Calculated properties

Within HSE06, tetragonal Ba2TiRuO6 (P4/mmm, no. 123) is found to have a density of states within about 0.4 eV of the Fermi energy of 0.098 states/eV per atom, a near-EF spin polarization of -98.03 % and a largest atomic spin magnetic moment of 1.125 Bohr magnetons.

A substitutional lead impurity at the molybdenum site (15-fold site) in orthorhombic Mo4Ni3 (Cmmm, no. 65) (substituted fraction x = 1/16) was studied in GGA-PBEsol, where its density of states within about 0.4 eV of the Fermi energy equals 1.116 states/eV per atom.